Simulation summary

PBE0-D3(BJ)//ωB97X-D3(BJ) gives the gas-phase protolysis NiCp2 + CH3OH → Ni(CH3O)Cp + CpH (remark: the same calculation in ωB97M-V missed its lab check on activation energies; the saddle lies below the separated products) a ΔH‡(298 K) relative to separated reactants on the triplet surface of 84.1 kJ/mol.
optB88-vdW//r2SCAN+rVV10 gives Mo(CO)6 adsorbed on a full inhibitor layer of C6H6 (bound by C6H6 → C6H5* + ½ H2; 2.6 per nm²) on bare Mo(110) (1.54 nm² cell) (remark: not checked against measurements; it binds more strongly between the inhibitors) a molecular ΔE$_{ads}$ (negative for binding) of -0.63 eV.
r2SCAN+rVV10 gives H2O adsorbed on a full inhibitor layer of acetic acid (bound by AcOH + NH2* → C2H3O2* + NH3; 4.3 per nm²) on a-Si$_{3}$N$_{4}$ with 4.3 NH$_{2}$/nm² and 4.3 NH/nm² (1.16 nm² cell) (remark: one patch of a glass that a learned potential made; the slab has a lower form) a change in the surface-normal dipole moment per cell on adsorption, positive if its positive end is on the vacuum side of -0.03 e Å, a ZPE correction to the adsorption energy of 0.11 eV and a harmonic adsorption entropy at 250 °C and 1 bar of -141 J/(mol K).
DFT (PBEsol) gives wurtzite Al$_{0.75}$Sc$_{0.25}$N doped with O (6.25% of anion sites), charge-compensated by cation vacancies (2.08% of cation sites) ((0001) film at 0% biaxial strain, one quasi-random Al35Sc12N45O3 cell) (remark: the same calculation in r2SCAN+rVV10 missed its lab check) a high-frequency dielectric constant perpendicular to the c axis of 5.05 and an ε$_{∞}$ parallel to c of 5.26.
HSE06 hybrid DFT gives interstitial Ni in monoclinic HfO2 (P21/c) (charge -1, spin 1/2, about C1 symmetry, nucleus: Hf with 7 O at 2.10 to 2.26 Å and 1 Ni at 2.71 Å, 2.71 Å from the atom with the most spin) (remark: hardly checked against measurements for such a metal; this charge is never the stable one; the orbital term is left out, and may be large; the isotropic part lacks core polarization) a ¹⁷⁷Hf principal hyperfine coupling constant (smallest in magnitude) of -9.13 MHz, a ¹⁷⁷Hf principal hyperfine coupling constant (middle by magnitude) of -10.1 MHz and a ¹⁷⁷Hf principal hyperfine coupling constant (largest in magnitude) of -10.6 MHz.
HSE06 hybrid DFT predicts that B3 Ru2 (P6$_{3}$/mmc) (remark: not checked against measurements) has a total Fermi surface area, summed over both spins of 20.8 Å⁻², a Fermi velocity averaged over the Fermi surface of 8.59 ×10⁵ m/s and a g(E$_{F}$), electronic density of states per atom at the Fermi level of 0.156 states/(eV atom).
LAK gives In1 La2 Pd2 (P4/mbm) (r2SCAN structure) a Fermi velocity averaged over the Fermi surface of 4.43 ×10⁵ m/s.
r2SCAN on r2SCAN+rVV10 geometries predicts that a surface Zn atom (bonded to 4 O; 2.6 Å below the adsorbate-free surface's top heavy atom) beside intact adsorbed ZrCl4 on amorphous InGaZnO$_{4}$ with 6.9 OH groups/nm² (coverage 0.86 per nm²) (remark: one small patch, and a learned potential made the glass; the surface is metastable, as it has a lower form; a bond of the surface opens) has a ground-state Bader charge of Zn of 1.30 e and a Bader atomic charge q(Zn) in the core-hole final state, hole charge counted of 1.89 e.
PBEsol + Boltzmann transport with a constant relaxation time gives Ni1 P1 Pd1 (P$\bar{6}$2m) (r2SCAN structure) (remark: the same calculation in r2SCAN missed its lab check on Hall coefficients for a constant mean free path; a component's sign depends on the scattering that is assumed) an ordinary R$_{H}$ at 295 K (H ∥ a, low-field limit, negative if electron-like) of 1.92 ×10⁻¹⁰ m³/C, a 295 K low-field ordinary Hall coefficient (B along c, electrons negative, holes positive) of -0.372 ×10⁻¹⁰ m³/C and a direction-averaged ordinary low-field Hall coefficient R$_{H}$ at 295 K (negative for electrons) of 1.16 ×10⁻¹⁰ m³/C.
r2SCAN+rVV10//rev-vdW-DF2 predicts that the surface ring cyclo[CH$_{2}$CH$_{2}$CH$_{2}$CH$_{2}$CH$_{2}$] on Si-terminated IrSi(011) (in the setting with b < a < c) (remark: the same calculation in rev-vdW-DF2 missed its lab check) has an E$_{ad}$ (negative = bound) of -0.56 eV and a formation energy ΔE$_{f}$ with respect to gaseous CH$_{4}$ and H$_{2}$ of 3.36 eV.
r2SCAN+rVV10 predicts that the reaction O-H* + SiMe3(NHSiMe3) → O-SiMe3* + SiMe3(NH2) (first ligand exchange) on amorphous SiO$_{2}$ with 4.1 OH/nm² (1.45 nm² cell) (remark: not checked against measurements; one patch of a glass that a learned potential made) has a precursor-state adsorption energy before reaction (negative = bound) of -1.11 eV, an overall reaction energy, from separated reactants to separated products of -0.81 eV, a reaction energy ΔE, separated reactants → separated products, at the most favorable site found of -0.88 eV, a reaction energy from separated reactants to adsorbed products, before desorption of -1.47 eV and an E$_{des}$ of the gaseous product of 0.66 eV.
rev-vdW-DF2 gives Mo(NH$_{3}$)I on Mo/N-terminated β-Mo$_{2}$N(001) a shortest bond between an Mo atom of the adsorbate and an Mo atom of the surface of 2.46 angstrom, a d(I_ads–Mo_surf), shortest of 2.84 angstrom, an internal Mo-I bond length of the adsorbate of 2.90 angstrom, an internal Mo-N bond length of the adsorbate of 2.25 angstrom and an internal N-H bond length of the adsorbate of 1.02 angstrom.
BEEF-vdW on rescaled rev-vdW-DF2 geometries gives subsurface N interstitial at the Si-terminated (112) surface of tetragonal MoSi$_{2}$ (the most weakly bound atom of an adsorbed layer of 4.8 N atoms/nm² (4 per cell), with the others left on the surface, most stable site 2.15 to 4.3 Å deep) (remark: the same calculation in rev-vdW-DF2 missed its lab check on pure metals) a relative energy vs. surface N of 2.89 eV.
r2SCAN meta-GGA predicts that an O atom (bonded to 1 Ga and 2 Zn; 2.78 Å from the defect) at interstitial H (charge +1; as a hydroxyl; nearest metals Zn at 2.5 Å, Zn at 2.7 Å, In at 2.7 Å, Zn at 2.7 Å and Ga at 2.8 Å) in a-InGaZnO (In:Ga:Zn = 1:3:6) (remark: such values missed their lab check; a learned potential made the glass; includes a lasting rearrangement of the glass) has a ¹⁷O QCC (C_Q) of 6.21 MHz and a η$_{Q}$ of 0.35.
RPBE//r2SCAN+rVV10 gives the reaction In(HCOO)* + F* + HCOOH(g) → In(HCOO)2* + HF(g) at a top In atom (originally bonded to 6 F) on InF3(01-12) (1.17 nm² cell) (remark: not checked against measurements; a state may be metastable) a ligand uptake energy (negative = exothermic) of 0.41 eV.
r2SCAN+rVV10 predicts that wurtzite AlN with Mg on 25% of the cation sites and Ta on 12.5% of the cation sites ((0001) film at +3% biaxial strain, one quasi-random Al30Mg12Ta6N48 cell, uniform polarization reversal through the layered hexagonal structure) (remark: this method missed its lab check; real films switch at far lower fields) has a forward intrinsic coercive field (maximum-slope estimate from the switching path) of 6.6 MV/cm and an E$_{c}$ (intrinsic, max. path slope, backward) of 5.5 MV/cm.
RPBE//rev-vdW-DF2 predicts that the reaction CH3C(O)CHC(O)O* → CH3C(CH)O* + CO2* on Cu(111) (remark: not checked against measurements) has a Δ$_{r}$E for separately adsorbed species of -0.50 eV.
PBE0-D3(BJ)//ωB97X-D3(BJ) predicts that the reactant complex of the gas-phase ligand exchange Pt(CH3)2(CO)2 + AlCl3 → Pt(CH3)Cl(CO)2 + Al(CH3)Cl2 (singlet) (remark: not checked against measurements) has a ΔH_298 with respect to the isolated reactants of -71.3 kJ/mol.
r2SCAN+rVV10 gives an isolated Ag atom on suspended single-layer h-BN containing a hexavacancy whose 6 edge atoms are each passivated by one H (at the transition state for passing through) a distance of the atom from the monolayer mid-plane of 0.31 angstrom, a Bader effective charge of Ag, positive for electron loss of 0.09 e, a Hirshfeld spin moment of Ag of 0.47 μB, a spin moment of the whole cell (N↑ − N↓) of 1 μB, a minimum Ag–H distance of 2.10 angstrom and a sheet distortion energy (E$_{dist}$) of 0.52 eV.
LAK on r2SCAN geometries predicts that an O atom (bonded to 1 Ga and 3 Zn; 3.31 Å from the defect) at an O vacancy holding one H (charge +1; as H on metal; the missing O was bonded to 2 In and 2 Zn; nearest metals Zn at 1.8 Å, Zn at 1.9 Å, In at 2.2 Å, In at 2.6 Å and Ga at 3.4 Å) in a-InGaZnO (In:Ga:Zn = 2:1:2) (remark: such values missed their lab check; a learned potential made the glass) has a ¹⁷O QCC (C_Q) of -1.78 MHz.
transition-state theory on rev-vdW-DF2//r2SCAN+rVV10 gives the reaction Ru(tmm)(CO)3 → Ru(tmm)(CO)2* + CO (Ru(tmm)(CO)3 = tricarbonyl(trimethylenemethane)ruthenium) at a full inhibitor layer of (dimethylamino)trimethylsilane (bound by SiMe3(NMe2) + H* → SiC3H9* + C2H7N; 2.7 per nm²) on amorphous MoO$_{3}$ with an OH density of 4.1 nm⁻², as a model of native Mo oxide (1.46 nm² cell, gas at 10 Pa) (remark: not checked against measurements; one patch of a glass that a learned potential made; with estimated vibrations) an activation energy of the reaction from the adsorbed state, from the local Arrhenius slope at 250 °C of 2.03 eV, a log10 of the forward rate constant from the adsorbed state (s⁻¹) at 250 °C of -6.1, a lg(k$_{rev}$/s⁻¹), T = 250 °C of 10.4, an E$_{a}$ for desorption of the gaseous product (Arrhenius, 250 °C) of 0.16 eV, a common logarithm of k$_{des}$ in s⁻¹ for the volatile product at 250 °C of 12.4 and a decadic logarithm of the reaction probability per incident molecule at 250 °C of -20.7.
HSE06-D3(BJ)//r2SCAN+rVV10 predicts that the etch step (*Si)SiF3 + HF(g) → *SiH + SiF4(g) (HF breaking the last Si-Si back bond; once the site has reacted with 2 HF) on Si(111) terminated with one H per outermost Si atom (1.15 nm² cell) (remark: not checked against measurements) has an adsorption energy of the unreacted molecule (negative = exothermic) of -0.21 eV, a net reaction energy including product desorption, relative to the separated reactants of -1.55 eV, a reaction energy from the separated reactants to the adsorbed products, before desorption of -1.86 eV and a desorption energy (E$_{des}$) of the gas-phase product of 0.31 eV.
transition-state theory on r2SCAN+rVV10 predicts that the reaction Si-CH3 + HCl → Si-Cl + CH4 of one molecule with one Si-CH3 bond in OSG (SiCOH) with two methyl groups per three Si atoms (modeled as Si$_{27}$C$_{18}$O$_{45}$H$_{54}$) (at one 1.85 Å bond picked as typical, with the attacked Si bonded to 3 O and 1 C, and the leaving C to 3 H and 1 Si at angles of 108°, 112° and 113° to the bond) (remark: not checked against measurements; the glass is a bond-switching model; no tunnelling or back reaction) has a pre-exponential factor including the ZPE term at 900 °C (log10 of the value in s⁻¹) of 12.3.
r2SCAN meta-GGA gives interstitial O in non-crystalline In-Ga oxide of metal ratio In:Ga = 2:1 (charge -1, with O bonded to In at 2.11 Å, In at 2.13 Å, In at 2.26 Å) (remark: a learned potential made the glass; a lower form of another sort isn't counted) a Bader charge of that O of -0.99 e.